DFT results

formula  symmetry  system  functional  remark  result
Al₅GaP₄As₂  P3m1  substitutional Zn impurity at the Al site (ZnAl) (site 1 of 5), 5% Zn doping  MN15  doubtful: the k-mesh, or the interpolation on it, may be too coarse  calculated maximum bandgap in the neighbourhood of the Fermi energy 1.655 eV
Al₂Ga₂B₃As₇  I4̄m2  -  TASK  -  calculated maximum bandgap in the neighbourhood of the Fermi energy 1.308 eV; calculated E_LUMO − E_HOMO 1.308 eV